Computed values

Crystal	Space group	Functional	Formation enthalpy [eV atom⁻¹]	expt.
AsCNb2 MAX phase	P63/mmc	revPBE	-0.62	-
CdCs2Ge3Se8	P212121	HSE06 hybrid DFT	-0.74	-
δ-NNb	-	MACE-MPA-0 (a learned potential that was trained on PBE), at its own relaxed structure and not DFT's	-0.87	NNb (phase not stated): formation enthalpy = -235.9 kJ/mol (298 K)
CaZn2P2	P-3m1	optB88-vdW	-0.78	-